DFT results

Formula, Space group, Case, Method, Remark, Result
ruthenium, P6_3/mmc, "freestanding (10-10) thin film (t = 0.7 nm), 6 atomic planes, Ru termination top and bottom with bulk-truncated d_12 = 0.78 Å, ordered N adsorption on the top side, coverage 8.7 atoms/nm²", RPBE on rescaled r2SCAN geometries, functionals differ widely on its moments, density of states at the Fermi energy per conductor atom 1.20 states/(eV atom)
ruthenium aluminide, Pm-3m, "freestanding (110) thin film (t = 2.95 nm), 14 atomic layers thick, top surface covered by an ordered hydrogen overlayer at 7.9 atoms nm⁻²", RPBE on rescaled r2SCAN geometries, a slightly lower magnetic state may exist, density of states at the Fermi energy per conductor atom 0.860 states/(eV atom)
copper dialuminide, I4/mcm, "free-standing [100] nanowire (d = 0.6 nm), 12 atoms/cell, cell formula Al8Cu4", RPBE on rescaled r2SCAN geometries, partly reconstructed from the ideal cut, "g(E_F), electronic density of states per atom at the Fermi level 0.503 states/(eV atom)"
gold, Fm-3m, "freestanding (111) thin film (t = 1.91 nm), number of atomic layers N = 8", RPBE on rescaled r2SCAN geometries, -, "g(E_F), electronic density of states per atom at the Fermi level 0.300 states/(eV atom)"
RuSi, Pm-3m, "randomly placed Si vacancies, 2.8 per 100 lattice sites, or 6% of the Si sites", LDA on PBEsol geometries, -, "g(E_F), electronic density of states per atom at the Fermi level 0.21 states/(eV atom)"
trimolybdenum silicide, Pm-3n, "Si randomly substituted for Mo, concentration 4% on the molybdenum sublattice, 3.1 per 100 sites overall", r2SCAN on PBEsol geometries, -, "g(E_F), electronic density of states per atom at the Fermi level 0.47 states/(eV atom)"
cobalt disilicide, Fm-3m, "freestanding (111) thin film (t = 1.23 nm), 12 atomic layers, Si termination top and bottom, bulk-truncated d_12(Si–Co) = 0.77 Å, ordered F adatoms (8.2 nm⁻²) on the top face only", PBEsol on rescaled r2SCAN geometries, -, density of states at the Fermi energy per conductor atom 0.393 states/(eV atom)
NiSi, Pnma, "free-standing 0.77 nm thick (100) film, 12 atomic layers, both faces Si-terminated and cut 0.87 Å above the next Ni layer, with 5.4 N atoms/nm² adsorbed in an ordered layer on the top face", PBEsol on rescaled r2SCAN geometries, partly reconstructed from the ideal cut, density of states at the Fermi energy per conductor atom 0.377 states/(eV atom)
copper, Fm-3m, "freestanding (111) thin film (t = 0.41 nm), number of atomic layers N = 2", DFT-r2SCAN, -, "g(E_F), electronic density of states per atom at the Fermi level 0.311 states/(eV atom)"
nickel monoaluminide, Pm-3m, "Al randomly substituted for Ni, concentration 24% on the nickel sublattice, 11.8 per 100 sites overall", LDA on PBEsol geometries, "a cell changed shape, which a film might not allow", "g(E_F), electronic density of states per atom at the Fermi level 0.30 states/(eV atom)"
pentamolybdenum trisilicide, I4/mcm, "Si randomly substituted for Mo, concentration 10% on the molybdenum sublattice, 6.2 per 100 sites overall", DFT-PBEsol, -, "g(E_F), electronic density of states per atom at the Fermi level 0.60 states/(eV atom)"
zirconium disilicide, Cmcm, "Zr randomly substituted for Si, concentration 9% on the silicon sublattice, 5.9 per 100 sites overall", r2SCAN on PBEsol geometries, the lattice partly rebuilt itself on relaxing, "g(E_F), electronic density of states per atom at the Fermi level 0.30 states/(eV atom)"
platinum, Fm-3m, "freestanding (110) thin film (t = 1.8 nm), number of atomic layers N = 13", PBEsol + non-self-consistent spin-orbit coupling, -, "g(E_F), electronic density of states per atom at the Fermi level 1.81 states/(eV atom)"
rhodium silicide, P2_13, "Rh randomly substituted for Si, concentration 12% on the silicon sublattice, 6.2 per 100 sites overall", LDA on PBEsol geometries, -, "g(E_F), electronic density of states per atom at the Fermi level 0.50 states/(eV atom)"
Al3Sc, Pm-3m, "free-standing 1.18 nm thick (111) film, 5 atomic layers", DFT-r2SCAN, -, "g(E_F), electronic density of states per atom at the Fermi level 0.329 states/(eV atom)"
Pt-Al compound PtAl, P2_13, "free-standing [111] nanowire (d = 1.46 nm), 98 atoms/cell, cell formula Al49Pt49", DFT-r2SCAN, -, "g(E_F), electronic density of states per atom at the Fermi level 0.381 states/(eV atom)"